clean (0001) surface of ruthenium, methoxo(methyl)bis(methylcyclopentadienyl)hafnium adsorbed on a full inhibitor layer of acetylacetone (enol) (bound by Hacac → C5H7O2* + ½ H2; 2.5 per nm²), cell footprint 1.57 nm² by rev-vdW-DF2//r2SCAN+rVV10 (remark: not checked against measurements) => molecular ΔE_ads (negative for binding) -0.86 eV
unsupported (110) nanosheet comprising 16 cationic layers of orthorhombic Pca21-HfO2, polar along c, both faces bare by r2SCAN+rVV10 (remark: not checked against measurements) => average Bader charge on the cations of cation plane 1, counting inwards from the surface (mean of the two sides) 2.57 e, average Bader charge on the cations of cation plane 2, counting inwards from the surface (mean of the two sides) 2.65 e, average Bader charge on the cations of cation plane 3, counting inwards from the surface (mean of the two sides) 2.66 e, average Bader charge on the cations of cation plane 4, counting inwards from the surface (mean of the two sides) 2.66 e, average Bader charge on the cations of cation plane 5, counting inwards from the surface (mean of the two sides) 2.66 e, average Bader charge on the cations of cation plane 6, counting inwards from the surface (mean of the two sides) 2.66 e
a-Al2O3 with a surface OH coverage of 7.2 per nm², isopropanol adsorbed, cell footprint 1.11 nm² by r2SCAN+rVV10 (remark: one patch of a glass that a learned potential made; the slab has a lower form) => Δμ per cell on adsorption (positive for positive end outward) 0.46 e Å, ΔZPE for adsorption 0.07 eV, entropy change upon adsorption within the harmonic approximation, T = 250 °C, p = 1 bar -172 J/(mol K)
gaseous GaBr3(SMe2), name: tribromo(dimethyl sulfide)gallium by ωB97X-D3(BJ) => Ga partial atomic charge (Hirshfeld) 0.30 e, least positive Hirshfeld charge at a single Br center -0.22 e, Hirshfeld charge of the most positive bromine atom -0.21 e, Hirshfeld charge on the dimethyl sulfide ligand 0.34 e
RuCp2 adsorbed on Si(100)-(2×1), with one F on each dimer atom, non-dissociative adsorption, θ = 0.85 nm⁻² by rev-vdW-DF2//r2SCAN+rVV10 (remark: not checked against measurements; the gap nearly closes, so it's sensitive to the cell and method) => adsorption energy, negative when adsorption is favourable -0.35 eV
the aqueous cleavage of the B-O bond of [B(OH)F2-OSiH3]⁻ (a cluster model of borosilicate glass) by F⁻, 3 further explicit waters, etchant at 1 mol/L, an alternative to the lowest path found, direct path with no adduct by DLPNO-CCSD(T)/CBS//B3LYP-D4 plus ωB97M-V/SMD solvation (remark: this method missed its lab check; continuum solvation is poor at so high a charge) => ΔG‡(25 °C, largest rise from reactants or any earlier minimum) 156.5 kJ/mol
Ti(OiPr)4 adsorbed on β-Si3N4(0001) with 6.0 NH2 and 6.0 NH per nm², non-dissociative adsorption, θ = 0.67 nm⁻² by rev-vdW-DF2//r2SCAN+rVV10 (remark: not checked against measurements) => adsorption energy, negative when adsorption is favourable -0.86 eV
interstitial F at the coincidence interface of tetragonal MoSi2(110) with Si-terminated 3C-SiC(111), one solute atom per 0.71 nm², matched at 4:9 surface cells, rotated by 0.1°, SiC strained by -2% and -2.3% by PBEsol (remark: not checked against measurements; an idealized interface, with no sites tried inside the SiC) => segregation energy for the energetically preferred site, interstitial solute in bulk MoSi2 as reference (negative = stable segregation) -4.62 eV
gas-phase dissociative ionization e⁻ + WO2(OMe)2 → WO(OMe)2 + O⁺ + 2 e⁻ by PBE0-D3(BJ)//ωB97X-D3(BJ) (remark: not checked against measurements) => minimum energy thermochemically required for the reaction at 0 K 20.75 eV
OC(O)CFO adsorbed on Cu(111) by rev-vdW-DF2 => Bader net charge Q_ads -0.68 e, ΔΦ_ads at an area of 0.9 nm² per adsorbate 0.83 eV, harmonic ν_max of the adsorbate 1841 1/cm
decomposition step of surface-bound cyclic CCCH2CH2CCHCH2CH to cyclic CCCH2CH2CCCH2CH plus adsorbed H on Ir(111) by harmonic transition-state theory on optB88-vdW//rev-vdW-DF2 (remark: the same calculation in rev-vdW-DF2 missed its lab check on barriers) => log10 of the rate constant of the forward reaction in s⁻¹ at 200 °C 6.0, log10 of the rate constant of the forward reaction in s⁻¹ at 300 °C 7.3, log10 of the rate constant of the forward reaction in s⁻¹ at 400 °C 8.2, log10 of the reverse reaction rate per site in s⁻¹ at unit coverages and 300 °C 5.9
Ir_6 cluster adsorbed on Pt(111), most stable horizontal arrangement by r2SCAN+rVV10 => closest Ir···Ir contact within the cluster 2.52 angstrom, minimum distance to surface Pt atoms 2.58 angstrom, cluster net charge from Bader analysis 0.34 e, sum of the Hirshfeld spin moments of the cluster atoms 2.7 μB, E_adh (vs. isolated cluster at its as-adsorbed geometry, positive if bound) 15.75 eV